| formula | symmetry | functional | crystallographic density Dx [g/cm³] | atomization energy per atom [eV per atom] |
|---|---|---|---|---|
| lithium orthoniobate | P63mc | r2SCAN+rVV10 | 3.37 | 5.50 |
| copper tungsten telluride (Cu2WTe4) | P-42m | r2SCAN+rVV10 | 6.88 | 3.85 |